First-principles data

compound & symmetry & functional & remark & excess enthalpy over a mechanical mixture of P63mc CaAuAs and P63mc CaAuP [meV per atom] \\
\hline
Ca4Au4As3P & Cm & DFT-HSE06 & doubtful: it includes the strain energy of another functional's geometry & 2.533 \\